DFT results

hexagonal NTa (space group P-62m), (10-10) slab, d_slab = 7.5 Å / DFT-PBEsol / work function Φ: 4.36 eV [observed: NTa (phase not stated): work function 4.3 eV (film, approximate, gate metal)]